Ba2AlGaSi2H2 (Cm) was studied in GGA-PBEsol, where its longitudinal wave velocity of the polycrystalline aggregate equals 4.956 km/s, its polycrystalline shear wave velocity equals 3.068 km/s and its elastic Debye temperature θ_D equals 370.5 K.